Calculated properties

Crystal, Symmetry, System, Theory, Result
ScHfSn, P4/nmm, -, r²SCAN, average volume per atom 23.3 A^3/atom
cadmoselite (CdSe), -, (10-10) plane strained biaxially by +2%, LDA, strain energy 5.175 meV per atom; ⟨σ∥⟩ (tension positive) 1.508 GPa
NaSe, No. 2, -, PBEsol, average volume per atom 27.1 A^3/atom
Ca3Cu2Zn2P4, P-3m1, -4.5% uniaxial strain along [0001], TASK, computed direct band gap 0.813 eV